First-principles data

DFT-PBEsol run on BaOsCoO6 in P312, neutral H interstitial (H_{i}), 27-atom cell (remark: doubtful: the moment doesn't fit the electron count, so bands are partly filled on this k-mesh) finished: net spin moment of the cell = 3.879 μB, largest spin moment on one atom = 0.733 μB
AM05 run on 3R beta-CuCNS in R3m, Fe substituting for Cu, 1 in 8 finished: net spin moment of the cell = 3 μB, largest spin moment on one atom = 2.617 μB
PBE0 run on monoclinic MgWO4, Mg-site Rh (Rh_{Mg}), 1 in 4 finished: net spin moment of the cell = 1 μB
optB88-vdW run on AgCd2GaS4 in Pmn2_1, Ga-site Ni (Ni_{Ga}), 1 in 4 finished: net spin moment of the cell = 3 μB, largest spin moment on one atom = 1.399 μB
r2SCAN+rVV10 run on Zr6CI12 in R-3, neutral I vacancy (2-fold site), 38-atom cell finished: net spin moment of the cell = 1 μB, largest spin moment on one atom = 0.233 μB
mBEEF run on Na2ThAg2Se4 in C2/m, Na-site Cd (Cd_{Na}), 1 in 8 finished: net spin moment of the cell = 0.977 μB, largest spin moment on one atom = 0.234 μB
DFT-r2SCAN run on KFeSSe in P2, neutral Se vacancy, 32-atom cell finished: net spin moment of the cell = 0.000 μB, largest spin moment on one atom = 3.385 μB
DFT (LDA) run on Ga7P2As3Sb2 in P1, Ga-site Cd (Cd_{Ga}) (site 7 of 7), 1 in 14 (remark: doubtful) finished: net spin moment of the cell = 0.069 μB, largest spin moment on one atom = 0.011 μB